DFT results

- Ga5NAs4 in R3m, #160: GFN1-xTB (tight binding) volume 21.7 Å³/atom
- LiHfNO in Pmmn, #59: RPA@r2SCAN energy of formation -2.32 eV/atom